## Mg1 O6 Sb2 in P321
G0W0@r2SCAN results
offset of the lowest direct bandgap above the fundamental bandgap in one-shot GW before excitonic corrections: 0.08 eV

## Mg1 O2 Zn1 in P2/m
G0W0@r2SCAN results
offset of the lowest direct bandgap above the fundamental bandgap in one-shot GW before excitonic corrections: 0.00 eV

## Ge1 O8 Sn3 in Immm
G0W0@r2SCAN results
offset of the lowest direct bandgap above the fundamental bandgap in one-shot GW before excitonic corrections: 0.00 eV

## SrPbSeS in P4/mmm
G0W0@r2SCAN results
offset of the lowest direct bandgap above the fundamental bandgap in one-shot GW before excitonic corrections: 0.00 eV

## Cs1 H3 S1 Se1 in Cm
G0W0@r2SCAN results
offset of the lowest direct bandgap above the fundamental bandgap in one-shot GW before excitonic corrections: 0.02 eV

## Cl1 Cs1 F6 Na1 Sb1 in Cmc21
G0W0@r2SCAN results
offset of the lowest direct bandgap above the fundamental bandgap in one-shot GW before excitonic corrections: 0.00 eV

## cubic perovskite CsCdF3 in Pm-3m
G0W0@r2SCAN results
offset of the lowest direct bandgap above the fundamental bandgap in one-shot GW before excitonic corrections: 1.47 eV

## Cd1 Mg4 O5 in C2/m
G0W0@r2SCAN results
offset of the lowest direct bandgap above the fundamental bandgap in one-shot GW before excitonic corrections: 0.51 eV

## Al2 Ge5 O13 in P2/m
G0W0@r2SCAN results
offset of the lowest direct bandgap above the fundamental bandgap in one-shot GW before excitonic corrections: 0.00 eV

## Ba1 I3 In1 in Pnma
G0W0@r2SCAN results
offset of the lowest direct bandgap above the fundamental bandgap in one-shot GW before excitonic corrections: 0.00 eV

## Hf1 K1 O4 Rb1 in P21/c
G0W0@r2SCAN results
offset of the lowest direct bandgap above the fundamental bandgap in one-shot GW before excitonic corrections: 0.03 eV

## LuAlO3 perovskite
G0W0@r2SCAN results
offset of the lowest direct bandgap above the fundamental bandgap in one-shot GW before excitonic corrections: 0.00 eV

## Cs1 K3 S1 Se1 in R-3m
G0W0@r2SCAN results
offset of the lowest direct bandgap above the fundamental bandgap in one-shot GW before excitonic corrections: 0.13 eV

## Li2WO4 in R-3
G0W0@r2SCAN results
offset of the lowest direct bandgap above the fundamental bandgap in one-shot GW before excitonic corrections: 0.00 eV

## Cs3 S8 Tl1 W2 in Pc
G0W0@r2SCAN results
offset of the lowest direct bandgap above the fundamental bandgap in one-shot GW before excitonic corrections: 0.02 eV

## Li2La8Si6O24(O2) in P-3
G0W0@r2SCAN results
offset of the lowest direct bandgap above the fundamental bandgap in one-shot GW before excitonic corrections: 0.04 eV

## fluorite-type BaF2
G0W0@r2SCAN results
offset of the lowest direct bandgap above the fundamental bandgap in one-shot GW before excitonic corrections: 0.11 eV

## Se2 Si1 in I-42d
G0W0@r2SCAN results
offset of the lowest direct bandgap above the fundamental bandgap in one-shot GW before excitonic corrections: 0.10 eV

## Ga2 Mg1 P4 Si1 in I-4
G0W0@r2SCAN results
offset of the lowest direct bandgap above the fundamental bandgap in one-shot GW before excitonic corrections: 0.00 eV

## Na3 O1 Sb1 in Cmc21
G0W0@r2SCAN results
offset of the lowest direct bandgap above the fundamental bandgap in one-shot GW before excitonic corrections: 0.06 eV

## Cl4 K2 Sn1 in Cc
G0W0@r2SCAN results
offset of the lowest direct bandgap above the fundamental bandgap in one-shot GW before excitonic corrections: 0.05 eV

## O2 Zr1 in P-3m1
G0W0@r2SCAN results
offset of the lowest direct bandgap above the fundamental bandgap in one-shot GW before excitonic corrections: 0.58 eV

## O25 P6 Si2 Sn3 in R-3
G0W0@r2SCAN results
offset of the lowest direct bandgap above the fundamental bandgap in one-shot GW before excitonic corrections: 0.00 eV

## wadsleyite (Mg2SiO4) in Imma
G0W0@r2SCAN results
offset of the lowest direct bandgap above the fundamental bandgap in one-shot GW before excitonic corrections: 0.02 eV

## C1 Er2 N2 O2 in P-3m1
G0W0@r2SCAN results
remark: 4f levels left out
offset of the lowest direct bandgap above the fundamental bandgap in one-shot GW before excitonic corrections: 0.02 eV